Calculations on Ti2Fe3Sn2 (R3m) with DFT (r2SCAN) yield an electrons per atom (filled shells, Sn 5p) of 3.3 and a band centre from the Fermi level (filled shells, Sn 5p) of -3.26 eV.